First-principles data

Formula	Space group	Theory	Remark	net magnetization [Bohr magnetons per atom]
K3BaPr4CuSeS8	Pmm2	r2SCAN+rVV10	4f moments left out	0.00